When Ti6Ga2C in P4/mmm (-1% [001] uniaxial strain) is calculated with DFT (PBEsol), the volume is 15 Å³ per atom.

When Li2YO6I in R-3 (under an applied pressure of 16 GPa) is calculated with DFT (PBEsol), the volume is 10 Å³ per atom.

When SnPb3SSe2Te in Pmm2 is calculated with DFT (r2SCAN), the volume is 30 Å³ per atom.

We ran DFT (PBEsol) on Ta2NbOs3Rh6 in C2/m and found that its volume is 14 Å³ per atom.

We ran HSE12 on InHgBi2Sb2 in Pm and found that its volume is 31 Å³ per atom.

We ran DFT (r2SCAN) on CuInAl3GaO8 in R3m (-1.5% biaxial strain in the (0001) plane) and found that its volume is 10 Å³ per atom.

When Ir2PtRhAl2 in P4mm is calculated with DFT (PBEsol), the volume is 14 Å³ per atom.

When Ta3Cr in Pm-3n is calculated with DFT-LDA (remark: doubtful), the volume is 16 Å³ per atom.